crystal  space group  method  atomic volume [Å3/atom]
Ga2B2N3As  R3m  r²SCAN+rVV10  11